Calculated properties

Compound, Symmetry, System, Method, Remark, Result
"(Mg, Hf)-codoped w-AlN with Mg on 4.17% and Hf on 4.17% of cation sites", -, "no applied stress, one SQS realization with cell contents Al44Mg2Hf2N48", DFT-LDA, -, vL along c at constant D 9.88 km s⁻¹
wurtzite BeO, -, "substitutional B impurity at the Be site neighboring H at an interstitial site, charge -2, C1 symmetry, atom: the defect's B, with 1 H, 2 O and 2 Be as neighbours", r²SCAN, -, "largest principal self-force constant with all other atoms frozen 46.1 eV/Å²; on-site IFC (intermediate axis, other atoms fixed) 28.1 eV/Å²; lowest eigenvalue of the single-atom Hessian (all other atoms frozen) 15.0 eV/Å²"
"75 cat% Zr-doped t-HfO2 (P42/nmc) with dopants filling, one after another, neighboring cation layers normal to the polar-phase a axis", -, "variable-cell relaxation to zero stress, Zr24Hf8O64 supercell", r2SCAN+rVV10, -, shortest lattice parameter of the pseudocubic cell 5.073 Å; intermediate-length cell edge in the pseudocubic setting 5.073 Å; longest pseudocubic lattice parameter 5.195 Å
reaction Ru(C2H4)Cp(CO)2* → RuCp(CO)2* + C2H4* on Ru(10-15), -, -, RPBE//rev-vdW-DF2, this method puts whole depositions too far uphill, ΔE_rxn (species adsorbed separately) -1.40 eV
the gas-phase reaction SiHMe(OEt)2 + H2O → SiHMe(OH)(OEt) + EtOH, -, -, r2SCAN-D4//PBE0-D3(BJ), not checked against measurements, reaction enthalpy at 298 K 3.6 kJ mol⁻¹
"fluorine incorporated in place of oxygen in an amorphous oxide of In, Ga and Zn in the atomic ratio 3:2:1", -, "threefold O site in the pristine host with Zn at 2.01 Å and In at 2.04 and 2.10 Å, EF = EC, ½F2 and ½O2 as references", r²SCAN, a learned potential made the glass; not checked against measurements; one site in one model, "E_form, charge state +1 -1.73 eV"
pair of neutral Ti and Rb atoms in vacuum, -, "ΔE = E_pair − ΣE_atom, lowest electronic state identified", scalar-relativistic PBE0, not checked against measurements, pair interaction energy at an interatomic distance of 0.25 Å 8665.2 eV; pair interaction energy at an interatomic distance of 0.3 Å 5690.2 eV; pair interaction energy at an interatomic distance of 0.35 Å 3959.5 eV; pair interaction energy at an interatomic distance of 0.4 Å 2716.7 eV; pair interaction energy at an interatomic distance of 0.45 Å 1917.2 eV; pair interaction energy at an interatomic distance of 0.5 Å 1399.6 eV
anatase TiO2, I41/amd, Si on O's site, DD-RSH-CAM, this charge state isn't settled, "closest silicon–oxygen distance, charge state +6 1.67 Å; off-centre displacement of the Si atom at charge +6 1.85 Å; closest silicon–oxygen distance, charge state +3 1.64 Å; off-centre displacement of the Si atom at charge +3 1.89 Å"